DFT results

HSE06 on r²SCAN geometries run on reduced-density amorphous InGaZnO4 (ρ = 4.75 g cm⁻³), O atom (bonded to 2 Ga and 1 Zn at 1.81 to 1.96 Å) (the higher in coupling of 2 such), pristine, quenched model 5 (remark: such values missed their lab check; a learned potential made the glass) finished: C_Q(¹⁷O) = 5.24 MHz